Simulation summary

With MACE-MPA-0 (machine-learned potential), we obtain for CdCsAs3O6 (R3, no. 146) an incompressibility of 21 GPa. Calculations on h-Al2Ti (under an applied pressure of 1.5 GPa) with HSE06 yield a near-Fermi-level density of states (DOS, window half-width ≈ 0.2 eV) of 0.291 states/eV per atom. With PBEsol, we obtain for LaFe2Zn2C (P4/mmm) (on the lattice of LaRu2Zn2C) an elastic modulus C13 of 58.39 GPa, an elastic modulus C33 of 161.8 GPa, an elastic modulus C44 of 68.32 GPa, a largest local magnetic moment (spin contribution) of 1.862 μ_B, a Poisson's ratio (Voigt–Reuss–Hill average) of 0.267 and a vL (polycrystal) of 4.474 km/s. With MACE-MPA-0 (machine-learned potential), we obtain for Hf2Zr2Al3 (P6/mmm) (+2% biaxial strain in the (0001) plane) a strain-induced change in total energy of 9.607 meV/atom and an average in-plane normal stress (+ tensile, − compressive) of 3.845 GPa. Calculations on AlCo3Nb2 (P4/mmm, no. 123) with PBEsol yield a near-Fermi-level density of states (DOS, window half-width ≈ 0.2 eV) of 0.889 states/eV per atom. With r²SCAN, we obtain for AlZr3N (Cmcm, no. 63) (+1.6% isotropic strain within the (010) plane) a near-Fermi-level density of states (DOS, window half-width ≈ 0.2 eV) of 0.514 states/eV per atom, a strain-induced change in total energy of 7.818 meV/atom and an average in-plane normal stress (+ tensile, − compressive) of 4.470 GPa. With MACE-MPA-0 (machine-learned potential), we obtain for HfSr2H8 (C2/m, no. 12) (remark: without LO-TO splitting) a maximum zone-center phonon frequency (no LO-TO splitting) of 1468 cm^-1. With MACE-MPA-0 (machine-learned potential), we obtain for RuNb5Ge2 (P-4m2, no. 115) (remark: without LO-TO splitting) a maximum zone-center phonon frequency (no LO-TO splitting) of 244 cm^-1.